First-principles data

Sr$_{2}$Lu$_{2}$AgAuS$_{6}$ (space group #38) was studied in r2SCAN+D4 (remark: doubtful: it includes the strain energy of another functional's geometry), where its energy of mixing from SrLuAuS3 and SrLuAgS3 in the Cmcm structure equals -0.735 meV/atom.